| compound | space group | functional | plasma frequency ω_p [eV] | Fermi velocity v_F (rms) [×10⁵ m/s] | interconnect figure of merit ρλ [×10⁻¹⁶ Ω m²] | ħω_p,min [eV] | largest principal plasma frequency [eV] | resistivity–mean free path product along the best axis [×10⁻¹⁶ Ω m²] |
|---|---|---|---|---|---|---|---|---|
| NbFe2Ni9 | P4/mmm | DFT-r2SCAN | 2.60 | 2.44 | 23.3 | 1.37 | 3.03 | 16.3 |
| Ca2Pt4GeAs3 | P-4m2 | DFT-r2SCAN | 4.20 | 4.68 | 14.4 | 3.57 | 4.48 | 12.8 |
| Y3Zr2TaN6 | C2/m | DFT-r2SCAN | 5.55 | 7.43 | 12.3 | 5.33 | 5.73 | 11.7 |
| Sc4Zn3Al | R-3m | DFT-r2SCAN | 3.52 | 3.53 | 15.8 | 3.50 | 3.55 | 15.7 |